Computed values

GGA-PBEsol run on Ir2Ta2La (I4/mmm, no. 139) finished: in-plane ρ0 × λ (⊥ c) = 10.53 10⁻¹⁶ Ω m², (ρλ)_c = 19.04 10⁻¹⁶ Ω m², Hill-averaged Poisson ratio = 0.344, polycrystalline longitudinal elastic wave velocity vl = 4.171 km/s, S-wave velocity of the polycrystalline material = 2.032 km/s, ΘD (elastic) = 247.2 K
rVV10 run on SeO2 (P42/mbc), +1.5% shear strain between [110] and [001] finished: min. optical phonon freq. at Γ (imag. as negative) = 26.84 cm⁻¹
SCAN+rVV10 run on GaNbO4 (gallium niobate) (F-43m, no. 216) finished: conduction-band effective mass = 0.79 m_e
r²SCAN run on Zn6Cu2Ag2LuLa (Imm2, no. 44) finished: DOS near EF (about ±0.4 eV) = 0.446 states/eV per atom
GGA-PBEsol run on Sn2AgYS4 (P2/m, no. 10), under uniaxial strain of +2% in the [001] direction, other dimensions fixed finished: E_strain = 3.279 meV/atom, uniaxial normal stress (compression negative) = 2.327 GPa
SCAN+rVV10 run on Ti2CoP (Amm2) (remark: doubtful: it includes the strain energy of another functional's geometry) finished: E_f = -0.88 eV per atom
rVV10 run on Ca4ClF3At4 (I-42m) finished: conduction-band effective mass = 0.23 m_e
r²SCAN run on HgCd4O5 (I4/m, no. 87) finished: min. optical phonon freq. at Γ (imag. as negative) = 84.04 cm⁻¹
rVV10 run on SnPtTe3S (P3m1, no. 156), [11-20] axis strained uniaxially by -1% (remark: without LO-TO splitting) finished: maximum zone-center phonon frequency (no LO-TO splitting) = 209 cm⁻¹
HSE12s run on PbFe2Sr3O9 (P-3m1, no. 164) finished: magnetic moment = 0.53 μB/atom
r²SCAN run on Nb3Ge2Sn (P3m1, no. 156) finished: DOS near EF (about ±0.4 eV) = 0.809 states/eV per atom
HSE run on CuAu-I ordered GaInAs2 finished: volume per atom = 25.6 Å^3/atom